First-principles data

crystal; system; theory; remark; result
oxygen adatom on the (0001) face of ruthenium with a pre-existing adlayer of 2.5 2,4-pentanedionate ligands per nm²; 1.59 nm² cell, acac: acetylacetonate; RPBE//rev-vdW-DF2; the same calculation in rev-vdW-DF2 missed its lab check on clean surfaces; formation energy (against H2O(g) and H2(g)) -0.31 eV
adsorbed CHC(C)O on Mo(110); -; rev-vdW-DF2; this method missed its lab check; formation energy (against CH4(g), H2O(g) and H2(g)) 2.91 eV
H atom adsorbed on Rh(111) at a H precoverage of 7.6 nm⁻²; in-plane cell area 1.57 nm²; rev-vdW-DF2; this method missed its lab check on clean surfaces; formation energy (against H2(g)) -0.49 eV
single N₂ molecule in an interstitial position in low-density (5.53 g/cm³) amorphous InGaZnO₄; averaged over sites adjacent to voids, EF at the CBM, relative to N₂ gas; HSE06; "a learned potential made the glass; not checked against measurements; without dispersion"; formation energy (charge 0) 0.59 eV